{"formula": "Sr5Ge2", "sg": "C2/c", "xc": "DFT-r2SCAN", "volume [Å³/atom]": 38}